a freestanding (001)-oriented monoclinic HfO₂ (P21/c) thin film with a thickness of 6 cation layers (2x1 cell, bare film, Sc-doped at 2 Hf sites with 1 O vacancy, cell area 53 Å², dopants in the 2nd cation layer) was studied in r2SCAN+rVV10 (remark: not checked against measurements), where its average bond-vector distortion on doping, cation layer 1 counted from the dopant side equals 0.26 Å, its average bond-vector distortion on doping, cation layer 2 counted from the dopant side equals 0.31 Å, its average bond-vector distortion on doping, cation layer 3 counted from the dopant side equals 0.07 Å, its average bond-vector distortion on doping, cation layer 4 counted from the dopant side equals 0.03 Å, its average bond-vector distortion on doping, cation layer 5 counted from the dopant side equals 0.02 Å and its average bond-vector distortion on doping, cation layer 6 counted from the dopant side equals 0.01 Å. Within r2SCAN+rVV10, a free-standing (100) slab of polar orthorhombic (Pca21) Hf₀.₅Zr₀.₅O₂ with 6 cation layers (polar axis c, Hf and Zr in alternate planes, 1×2 cell, bare, doped with 2 N for O and 1 O vacancy per 51 Å² cell, dopants in the middle layers) (remark: not checked against measurements; the doped film is only metastable) is found to have a layer-resolved mean bond-vector change on doping, cation layer 1 from the higher-E_vac face of the pristine film of 0.31 Å, a layer-resolved mean bond-vector change on doping, cation layer 2 from the higher-E_vac face of the pristine film of 0.40 Å, a layer-resolved mean bond-vector change on doping, cation layer 3 from the higher-E_vac face of the pristine film of 0.40 Å, a layer-resolved mean bond-vector change on doping, cation layer 4 from the higher-E_vac face of the pristine film of 0.10 Å, a layer-resolved mean bond-vector change on doping, cation layer 5 from the higher-E_vac face of the pristine film of 0.03 Å and a layer-resolved mean bond-vector change on doping, cation layer 6 from the higher-E_vac face of the pristine film of 0.01 Å. a free-standing α-Al₂O₃(101̄0) slab (corundum, R3̄c) with 8 cation layers (1 substitutional Y on Al sites per 123 Å² cell, first cation layer, no adsorbates, 2×1 in-plane supercell, hkl relative to a 4.8 Å × 4.8 Å × 13.0 Å cell) was studied in r2SCAN+rVV10 (remark: not checked against measurements), where its average bond-vector distortion on doping, cation layer 1 counted from the dopant side equals 0.14 Å, its average bond-vector distortion on doping, cation layer 2 counted from the dopant side equals 0.06 Å, its average bond-vector distortion on doping, cation layer 3 counted from the dopant side equals 0.04 Å, its average bond-vector distortion on doping, cation layer 4 counted from the dopant side equals 0.02 Å, its average bond-vector distortion on doping, cation layer 5 counted from the dopant side equals 0.01 Å and its average bond-vector distortion on doping, cation layer 6 counted from the dopant side equals 0.01 Å. Within r2SCAN+rVV10, a free-standing (001) film of 6 cation layers cut from antipolar orthorhombic (Pbca) HfO2 (indexed on a 10.0 × 5.2 × 5.0 Å cell, bare, doped with 1 Al for Hf and 1 interstitial H per 52 Å² cell, dopants in the second cation layer) (remark: not checked against measurements; includes a lasting rearrangement of the host; includes a move of the H to the surface) is found to have an average bond-vector distortion on doping, cation layer 1 counted from the dopant side of 0.52 Å, an average bond-vector distortion on doping, cation layer 2 counted from the dopant side of 0.33 Å, an average bond-vector distortion on doping, cation layer 3 counted from the dopant side of 0.07 Å, an average bond-vector distortion on doping, cation layer 4 counted from the dopant side of 0.03 Å, an average bond-vector distortion on doping, cation layer 5 counted from the dopant side of 0.01 Å and an average bond-vector distortion on doping, cation layer 6 counted from the dopant side of 0.01 Å. a free-standing (001) film of 6 cation layers cut from polar orthorhombic (Pca21) ZrO2 (polar axis c, 1×2 cell, with 2 × (OH⁻ added on the positive face and H⁺ added on the negative face), doped with 2 Ga for Zr and 1 O vacancy per 53 Å² cell, dopants in the outermost cation layer at the polarization's negative face) was studied in r2SCAN+rVV10 (remark: not checked against measurements), where its mean change on doping in the bond vectors of cation layer 1, counted from the polarization's positive face equals 0.00 Å, its mean change on doping in the bond vectors of cation layer 2, counted from the polarization's positive face equals 0.01 Å, its mean change on doping in the bond vectors of cation layer 3, counted from the polarization's positive face equals 0.01 Å, its mean change on doping in the bond vectors of cation layer 4, counted from the polarization's positive face equals 0.04 Å, its mean change on doping in the bond vectors of cation layer 5, counted from the polarization's positive face equals 0.14 Å and its mean change on doping in the bond vectors of cation layer 6, counted from the polarization's positive face equals 0.51 Å. a free-standing (100) slab of polar orthorhombic (Pca21) Hf₀.₅Zr₀.₅O₂ with 6 cation layers (polarization along c, Hf and Zr in alternating planes, 1×2 cell, clean surfaces, 1 Be substituting for Hf and 1 O vacancy per 51 Å² cell, dopants in the central layers) was studied in r2SCAN+rVV10 (remark: not checked against measurements; the doped film is only metastable), where its layer-resolved mean bond-vector change on doping, cation layer 1 from the higher-E_vac face of the pristine film equals 0.03 Å, its layer-resolved mean bond-vector change on doping, cation layer 2 from the higher-E_vac face of the pristine film equals 0.05 Å, its layer-resolved mean bond-vector change on doping, cation layer 3 from the higher-E_vac face of the pristine film equals 0.17 Å, its layer-resolved mean bond-vector change on doping, cation layer 4 from the higher-E_vac face of the pristine film equals 0.70 Å, its layer-resolved mean bond-vector change on doping, cation layer 5 from the higher-E_vac face of the pristine film equals 0.45 Å and its layer-resolved mean bond-vector change on doping, cation layer 6 from the higher-E_vac face of the pristine film equals 0.34 Å. Within r2SCAN+rVV10, an unsupported (101) nanosheet comprising 6 cationic layers of t-HfO₂ (P42/nmc) (indexed with a = 3.6 Å, b = 3.6 Å, c = 5.2 Å, clean slab, 1 Hf replaced by Ca in the middle layers, with 1 O vacancy, per 45 Å² cell) (remark: not checked against measurements; the doped film is only metastable) is found to have an average change in bond vectors upon doping, cation layer 1 counted inward from the surface, mean over both sides of 0.20 Å, an average change in bond vectors upon doping, cation layer 2 counted inward from the surface, mean over both sides of 0.29 Å and an average change in bond vectors upon doping, cation layer 3 counted inward from the surface, mean over both sides of 0.28 Å. an unsupported (101) nanosheet comprising 6 cationic layers of t-HfO₂ (P42/nmc) (indexed on a 3.6 × 3.6 × 5.2 Å cell, bare, doped with 1 Nb for Hf and 1 N for O per 45 Å² cell, dopants in the middle layers) was studied in r2SCAN+rVV10 (remark: not checked against measurements; the doped film is only metastable), where its average change in bond vectors upon doping, cation layer 1 counted inward from the surface, mean over both sides equals 0.04 Å, its average change in bond vectors upon doping, cation layer 2 counted inward from the surface, mean over both sides equals 0.07 Å and its average change in bond vectors upon doping, cation layer 3 counted inward from the surface, mean over both sides equals 0.12 Å.